First-principles data

Formula & Space group & System & Functional & Calculated electronic band gap with the voids filled by Li atoms [eV] \\
\hline
trigonal KFeSi$_{3}$O$_{8}$ & P3 & element: Li & r2SCAN+U & 2.72 \\
K4MgCrMo2O12 & P-3 & element: Li & r2SCAN & 0.49 \\